First-principles data

We ran r2SCAN+rVV10 on InMe3 adsorbed on GaAs(110), with one OH on each top Ga and one H on each top As (adsorbed as the whole molecule, 0.74 per square nanometre) (remark: the surface is metastable, as it has a lower form; at best metastable, as a reacted form is lower in r2SCAN+rVV10) and found that its d<sub>min</sub>(In_ads-O_surf) is 2.31 Å and its largest change in In–C bond distance upon adsorption is 0.029 Å.